Computed values

formula, system, functional, remark, result
amorphous gallium zinc oxide with an atomic Ga:Zn ratio of 5:1, "O atom (bonded to 2 Ga and 2 Zn at 1.87 to 2.22 Å), quenched sample no. 5, free of defects", r²SCAN, "such values missed their lab check; a learned potential made the glass; the sign means little, as η is near 1", C_Q(¹⁷O) -3.33 MHz; quadrupolar asymmetry 0.99
amorphous indium zinc oxide with an atomic In:Zn ratio of 1:5, "O atom (bonded to 1 In and 3 Zn at 1.98 to 2.10 Å), quenched sample no. 5, free of defects", HSE06 on r2SCAN geometries, "such values missed their lab check; a learned potential made the glass; the sign means little, as η is near 1", C_Q(¹⁷O) 3.13 MHz